Within PBEsol, Ca2LaNbO6 (No. 146) (at 16 gigapascals) (remark: without LO-TO splitting) is found to have a highest Γ-point phonon frequency of 770 cm-1.

ordered Cd0.6Hg0.4Se (No. 160) (ε_biax = +1% in the (10-10) plane, all other strains zero) was studied in r2SCAN (remark: without LO-TO splitting), where its highest Γ-point phonon frequency equals 187 cm-1.

Within PBEsol, SrZn4S5 (No. 12) (remark: without LO-TO splitting) is found to have a highest Γ-point phonon frequency of 328 cm-1.

Ga2InNSb2 (Imm2) was studied in HSE06 (remark: without LO-TO splitting), where its highest Γ-point phonon frequency equals 597 cm-1.

Within PBEsol, Ce2N2Se (No. 164) (under biaxial strain of -1% in the (0001) plane) (remark: without LO-TO splitting) is found to have a highest Γ-point phonon frequency of 453 cm-1.

Within rev-vdW-DF2, HfSnS4 (P3m1) (+4.5% uniaxial strain along [1-100]) (remark: without LO-TO splitting) is found to have a highest Γ-point phonon frequency of 335 cm-1.

Within PBEsol, CuSiAsTe (No. 160) (remark: without LO-TO splitting) is found to have a highest Γ-point phonon frequency of 355 cm-1.

ZrSn2O6 (P-31m) was studied in LDA (remark: without LO-TO splitting), where its highest Γ-point phonon frequency equals 721 cm-1.